Simulation summary

When wurtzite Al0.75Sc0.25N containing 16.7 at.% gallium relative to total cations ((0001) film, 0% biaxial strain, one Al28Sc12Ga8N48 SQS) is calculated with LDA (remark: the same calculation in r2SCAN+rVV10 missed its lab check), the optical permittivity perpendicular to c is 5.33 and the optical permittivity along c is 5.58. When Sn_N at the (10-10) IDB* inversion domain boundary in hexagonal aluminum nitride (P6_3mc) (defect charge of -1) is calculated with r2SCAN (remark: not checked against measurements), the segregation energy (on the site nearest the fault plane, negative if bound) is 0.082 eV and the segregation energy (on the lowest site near the fault, negative if bound) is -0.018 eV. We ran ωB97M-V//ωB97X-D3(BJ) on the unimolecular decomposition of ZrOF(g) to ZrO(g) and F(g) (remark: not checked against measurements; a ground state's spin is unsure; spin-contaminated) and found that its bond dissociation energy at 0 K is 6.28 eV. When an O atom (neighbours Zn at 1.99 Å (which has 4 O), Zn at 2.06 Å (4 O), In at 2.10 Å (5 O), In at 2.12 Å (4 O); 2.98 Å from the defect) at an O vacancy holding one H (charge 0; as H on metal; the missing O was bonded to 1 In and 3 Zn; nearest metals Zn at 1.7 Å, In at 1.9 Å, Zn at 2.1 Å, Zn at 2.6 Å and Zn at 3.5 Å) in In-Ga-Zn oxide (amorphous, 1:1:2 metal atomic ratio) is calculated with HSE06 on r2SCAN geometries (remark: not checked against measurements; a learned potential made the glass; it may ionize in a larger cell; this form is never the stable one in HSE06), the isotropic ¹⁷O hyperfine coupling is -55.3 MHz, the principal ¹⁷O hyperfine value (smallest in size) is -46.5 MHz, the principal ¹⁷O hyperfine value (middle in size) is -46.6 MHz and the principal ¹⁷O hyperfine value (largest in size) is -72.8 MHz.